* Ca3Ni3Si2 in Pnma: r²SCAN imaginary part of the interband dielectric function at 0.5 eV 60, imaginary part of the interband dielectric function at 0.75 eV 54, imaginary part of the interband dielectric function at 1 eV 29, imaginary part of the interband dielectric function at 1.25 eV 23, imaginary part of the interband dielectric function at 1.5 eV 19, imaginary part of the interband dielectric function at 2 eV 11
* BaLaAg2 in P21/m: r²SCAN imaginary part of the interband dielectric function at 0.5 eV 47, imaginary part of the interband dielectric function at 0.75 eV 43, imaginary part of the interband dielectric function at 1 eV 36, imaginary part of the interband dielectric function at 1.25 eV 24, imaginary part of the interband dielectric function at 1.5 eV 17, imaginary part of the interband dielectric function at 2 eV 11
* Sc12MoC7 in R-3: r²SCAN imaginary part of the interband dielectric function at 3 eV 7.0, imaginary part of the interband dielectric function at 5 eV 8.0
* Ba2Pd6GeTe in C2/m: r²SCAN imaginary part of the interband dielectric function at 0.5 eV 28, imaginary part of the interband dielectric function at 0.75 eV 27, imaginary part of the interband dielectric function at 1 eV 19, imaginary part of the interband dielectric function at 1.25 eV 16, imaginary part of the interband dielectric function at 1.5 eV 16, imaginary part of the interband dielectric function at 2 eV 17
* ordered VW0.8Mo0.2 in P4/mmm: r²SCAN imaginary part of the interband dielectric function at 3 eV 21, imaginary part of the interband dielectric function at 5 eV 21
* Y2PtAl6 in P-3m1: r²SCAN imaginary part of the interband dielectric function at 0.5 eV 70, imaginary part of the interband dielectric function at 0.75 eV 44, imaginary part of the interband dielectric function at 1 eV 43, imaginary part of the interband dielectric function at 1.25 eV 32, imaginary part of the interband dielectric function at 1.5 eV 28, imaginary part of the interband dielectric function at 2 eV 24
* SrRh5P3 in Cmcm: r²SCAN imaginary part of the interband dielectric function at 3 eV 14, imaginary part of the interband dielectric function at 5 eV 6.3
* Mg5RhCu in Cmcm: r²SCAN imaginary part of the interband dielectric function at 0.5 eV 83, imaginary part of the interband dielectric function at 0.75 eV 56, imaginary part of the interband dielectric function at 1 eV 32, imaginary part of the interband dielectric function at 1.25 eV 25, imaginary part of the interband dielectric function at 1.5 eV 15, imaginary part of the interband dielectric function at 2 eV 13